Simulation summary

r²SCAN run on Ni₂Pt₅B₄ (C2/m) (remark: metallic, and in good metals electrons carry most of the heat) finished: bulk over shear modulus = 2.68, longitudinal sound speed = 3.87 km/s, transverse sound speed = 1.93 km/s, mean sound speed = 2.17 km/s, Debye temperature = 285 K, minimum lattice thermal conductivity = 0.84 W/(m K)